Formula, Case, Theory, Remark, Result
pristine W(110), "reaction [C5H7O2]* + Mo(PhEt)2 → [C5H7O2]Mo(PhEt)* + PhEt (Mo(PhEt)2 = bis(ethylbenzene)molybdenum) at a full inhibitor layer of acetylacetone (enol) (bound by Hacac → C5H7O2* + ½ H2; 2.7 per nm²), 1.48 nm² periodic slab, gas held at 10 Pa", transition-state theory on rev-vdW-DF2//r2SCAN+rVV10, "not checked against measurements; from a constrained structure, not a true saddle; the constraint may raise the top; with estimated vibrations", "common logarithm of the net per-site reaction rate in s⁻¹ at 150 °C, competition from other reactions ignored -36.6; common logarithm of the net per-site reaction rate in s⁻¹ at 250 °C, competition from other reactions ignored -30.2; common logarithm of the net per-site reaction rate in s⁻¹ at 350 °C, competition from other reactions ignored -25.8"
"amorphous Al2O3 with 7.2 OH per nm², carrying the product of MoCl5 → MoCl4* + Cl* (with one of the surface's O pulled off it and onto the Mo in the product's settled form, so that the unit has no bond to the surface)", "reaction MoOCl4* + H2 → MoHOCl3* + HCl, 1.11 nm² cell, gas at 10 Pa", transition-state theory on r2SCAN+rVV10, not checked against measurements; one patch of a glass that a learned potential made; the precursor's own reaction is doubtful; the slab has a lower form, "common logarithm of the net per-site reaction rate in s⁻¹ at 150 °C, competition from other reactions ignored -10.3; common logarithm of the net per-site reaction rate in s⁻¹ at 250 °C, competition from other reactions ignored -7.5; common logarithm of the net per-site reaction rate in s⁻¹ at 350 °C, competition from other reactions ignored -5.7; common logarithm of the net per-site reaction rate in s⁻¹ at 450 °C, competition from other reactions ignored -4.5"
amorphous WO3 with 4.1 OH per nm² (a model of tungsten's native oxide), "reaction O-[C5H13O2Si]* + Ru(EtCp)2 → O-Ru(EtCp)* + [C5H13O2Si]EtCp (Ru(EtCp)2 = bis(ethylcyclopentadienyl)ruthenium) at a full inhibitor layer of trimethoxy(propyl)silane (bound by Si(nPr)(OMe)3 + H* → SiC5H13O2* + CH4O; 2.0 per nm²), less one molecule per cell,, 1.46 nm² cell, gas at 10 Pa", transition-state theory on rev-vdW-DF2//r2SCAN+rVV10, "not checked against measurements; from a constrained structure, not a true saddle; one patch of a glass that a learned potential made; the final products' energy is unknown; with estimated vibrations", "common logarithm of the net per-site reaction rate in s⁻¹ at 150 °C, competition from other reactions ignored -53.1; common logarithm of the net per-site reaction rate in s⁻¹ at 250 °C, competition from other reactions ignored -43.1; common logarithm of the net per-site reaction rate in s⁻¹ at 350 °C, competition from other reactions ignored -36.4"
bare Mo(110), "reaction CF3C2H4SH → C3H4F3S* + H* (by C-H scission), 1.12 nm² cell, gas at 10 Pa", transition-state theory on optB88-vdW//r2SCAN+rVV10, r2SCAN+rVV10 missed its lab check on sticking probabilities; assumes that the H is carried off; with estimated vibrations, "common logarithm of the net per-site reaction rate in s⁻¹ at 150 °C, competition from other reactions ignored 4.3; common logarithm of the net per-site reaction rate in s⁻¹ at 250 °C, competition from other reactions ignored 4.3; common logarithm of the net per-site reaction rate in s⁻¹ at 350 °C, competition from other reactions ignored 4.3; common logarithm of the net per-site reaction rate in s⁻¹ at 450 °C, competition from other reactions ignored 4.2"